{"formula": "melt-quenched amorphous N₅Si₉₅ (density 2.297 g/cm³)", "xc": "r2SCAN+rVV10", "remark": "a learned potential made the glass", "constant-volume specific heat (harmonic approximation, 100 K) [J/(g K)]": 0.290, "constant-volume specific heat (harmonic approximation, 150 K) [J/(g K)]": 0.459, "constant-volume specific heat (harmonic approximation, 200 K) [J/(g K)]": 0.583, "constant-volume specific heat (harmonic approximation, 250 K) [J/(g K)]": 0.668, "constant-volume specific heat (harmonic approximation, 300 K) [J/(g K)]": 0.726, "constant-volume specific heat (harmonic approximation, 400 K) [J/(g K)]": 0.796}
{"formula": "melt-quenched amorphous Ge₁₇Te₃₅Se₄₈ (at.%)", "xc": "r2SCAN+rVV10", "remark": "a learned potential made the glass", "constant-volume specific heat (harmonic approximation, 500 K) [J/(g K)]": 0.259, "constant-volume specific heat (harmonic approximation, 600 K) [J/(g K)]": 0.260}
{"formula": "melt-quenched amorphous SiO₂–P₂O₅–BaO (63.2 mol% SiO₂, 17 mol% P₂O₅, 19.9 mol% BaO)", "xc": "r2SCAN+rVV10", "remark": "a learned potential made the glass", "constant-volume specific heat (harmonic approximation, 100 K) [J/(g K)]": 0.242, "constant-volume specific heat (harmonic approximation, 150 K) [J/(g K)]": 0.352, "constant-volume specific heat (harmonic approximation, 200 K) [J/(g K)]": 0.443, "constant-volume specific heat (harmonic approximation, 250 K) [J/(g K)]": 0.519, "constant-volume specific heat (harmonic approximation, 300 K) [J/(g K)]": 0.583, "constant-volume specific heat (harmonic approximation, 400 K) [J/(g K)]": 0.680}
{"formula": "melt-quenched amorphous B₃₈H₂₄N₃₈ (density 3.210 g/cm³)", "xc": "r2SCAN+rVV10", "remark": "a learned potential made the glass; the glass is under strong stress", "constant-volume specific heat (harmonic approximation, 500 K) [J/(g K)]": 1.38, "constant-volume specific heat (harmonic approximation, 600 K) [J/(g K)]": 1.60}
{"formula": "melt-quenched amorphous Ag₁₅Te₂₅Se₆₀ (at.%)", "xc": "r2SCAN+rVV10", "remark": "a learned potential made the glass", "constant-volume specific heat (harmonic approximation, 500 K) [J/(g K)]": 0.258, "constant-volume specific heat (harmonic approximation, 600 K) [J/(g K)]": 0.259}
{"formula": "melt-quenched amorphous Nb₂O₅–Ta₂O₅–TiO₂ (33.9 mol% Nb₂O₅, 23.6 mol% Ta₂O₅, 42.5 mol% TiO₂)", "xc": "r2SCAN+rVV10", "remark": "a learned potential made the glass", "constant-volume specific heat (harmonic approximation, 500 K) [J/(g K)]": 0.508, "constant-volume specific heat (harmonic approximation, 600 K) [J/(g K)]": 0.527}
{"formula": "melt-quenched amorphous SiO₂–CaO–La₂O₃ (59.7 mol% SiO₂, 29.8 mol% CaO, 10.5 mol% La₂O₃)", "xc": "r2SCAN+rVV10", "remark": "a learned potential made the glass", "constant-volume specific heat (harmonic approximation, 100 K) [J/(g K)]": 0.240, "constant-volume specific heat (harmonic approximation, 150 K) [J/(g K)]": 0.356, "constant-volume specific heat (harmonic approximation, 200 K) [J/(g K)]": 0.445, "constant-volume specific heat (harmonic approximation, 250 K) [J/(g K)]": 0.515, "constant-volume specific heat (harmonic approximation, 300 K) [J/(g K)]": 0.571, "constant-volume specific heat (harmonic approximation, 400 K) [J/(g K)]": 0.650}
{"formula": "melt-quenched amorphous GeO₂-TiO₂ (molar ratio 56:44)", "xc": "r2SCAN+rVV10", "remark": "a learned potential made the glass", "constant-volume specific heat (harmonic approximation, 500 K) [J/(g K)]": 0.688, "constant-volume specific heat (harmonic approximation, 600 K) [J/(g K)]": 0.717}